Calculated properties

Within r²SCAN-D4//ωB97X-D3(BJ), the gas-phase ion-pair formation e⁻ + borazine → H5B3N3⁺ (SMILES [B]1NBNBN1) + H⁻ + e⁻ (remark: not checked against measurements) is found to have a thermochemical threshold energy at 0 K of 10.52 eV.
the gas-phase dissociative ionization e⁻ + [AlMe2Cl]2 → AlMe2Cl⁺ + AlMe2Cl + 2 e⁻ was studied in PBE0-D3(BJ)//ωB97X-D3(BJ) (remark: not checked against measurements), where its thermochemical threshold energy at 0 K equals 10.70 eV.
the gas-phase dissociative electron attachment e⁻ + TiCpMe → TiMe⁻ + Cp was studied in CCSD(T)//ωB97X-D3(BJ) (remark: not checked against measurements), where its thermochemical threshold energy at 0 K equals 3.76 eV.
Within CCSD(T)//ωB97X-D3(BJ), the gas-phase dissociative ionization e⁻ + PMe2(NCO) → PMe(NCO) + CH3⁺ + 2 e⁻ (remark: not checked against measurements) is found to have a thermochemical threshold energy at 0 K of 12.85 eV.
the electron-impact fragmentation of Mg(NCO)2 gas into the positive ion Mg(NCO)⁺ and the negative ion NCO⁻ was studied in PBE0-D3(BJ)//ωB97X-D3(BJ) (remark: not checked against measurements), where its thermochemical threshold energy at 0 K equals 9.07 eV.
Within ωB97M-V//ωB97X-D3(BJ), the gas-phase ion-pair formation e⁻ + ReO(OMe) → Re(OMe)⁺ + O⁻ + e⁻ (remark: not checked against measurements) is found to have a thermochemical threshold energy at 0 K of 12.87 eV.
the gas-phase dissociative electron attachment e⁻ + Si(SH)4 → Si(SH)3⁻ + SH was studied in CCSD(T)//ωB97X-D3(BJ) (remark: not checked against measurements), where its thermochemical threshold energy at 0 K equals 1.37 eV.
the gas-phase dissociative ionization e⁻ + SO2(OH) → SO(OH)⁺ + O + 2 e⁻ was studied in PBE0-D3(BJ)//ωB97X-D3(BJ) (remark: not checked against measurements), where its thermochemical threshold energy at 0 K equals 12.73 eV.